| Formula | System | Method | Remark | E_GSF [mJ/m²] |
|---|---|---|---|---|
| midpoint of the 1/6[112̄](111) slip path in a random fcc Cu₀.₉₁₇Au₀.₀₈₃ alloy | unsegregated | RPBE on r2SCAN geometries | not checked against measurements | 136 |
| (0001) generalized stacking fault at a displacement of ½ × 1/3[11̄00] in random hcp Ru₀.₈₃₃Pt₀.₁₆₇ | unsegregated | RPBE on r2SCAN geometries | not checked against measurements | 694 |
| midpoint of the 1/6[112̄](111) slip path in a random fcc Ag₀.₉₁₇Sn₀.₀₈₃ alloy | unsegregated | RPBE on r2SCAN geometries | not checked against measurements | 68.8 |
| (0001) generalized stacking fault at a displacement of ½ × 1/3[11̄00] in random hcp Ru₀.₆₆₇W₀.₃₃₃ | unsegregated | PBEsol on r2SCAN geometries | not checked against measurements | 628 |